When V_O near the SiO2/Si(001) interface (5.9 Å into the amorphous SiO2 from interface 1, total charge 0, reaction: Si-Si + HF → Si-F + H-Si) is calculated with r2SCAN + transition-state theory with a kT/h prefactor (remark: one path at one site in one model; not checked against measurements), the log₁₀ of the forward reaction rate (s⁻¹) including zero-point energy at 125 °C is 6.3, the log₁₀ of the forward reaction rate (s⁻¹) including zero-point energy at 400 °C is 9.3, the log10 k_−1 (k_−1 in s⁻¹, reverse step, ZPE-corrected) at 125 °C is -18.9 and the log10 k_−1 (k_−1 in s⁻¹, reverse step, ZPE-corrected) at 400 °C is -5.7.